DFT results

Calculations on Co8GeSi7 [Pm] with PBE (remark: doubtful) yield a magnetic moment per atom of 0.15 μB/atom.
With PBE+U, we obtain for Eu2RhHg2Ge5 [Ibam, No. 72] a magnetic moment per atom of 1.42 μB/atom.
Calculations on Tl5VO4 [Pmn21] with r2SCAN yield a magnetic moment per atom of 0.00 μB/atom.
With PBEsol, we obtain for FePtPdNi [Pmmm, No. 47] (-2.4% biaxial strain in the (100) plane) a magnetic moment per atom of 1.13 μB/atom.